PBEsol run on Eu2Ir3Pt (R-3m, #166) finished: volumetric mass density = 16.45 g cm⁻³, average distance from each atom to its closest neighbor = 2.826 Å, cell length a = 5.342 Å, unit-cell parameter c = 13.18 Å, average distance between Pt and its 6 nearest neighbours = 2.684 Å, average distance between Ir and its 6 nearest neighbours = 2.675 Å
r2SCAN run on full-Heusler MnFe2Ge (1 1 0), 4.0 Å thick layer finished: WF = 4.32 eV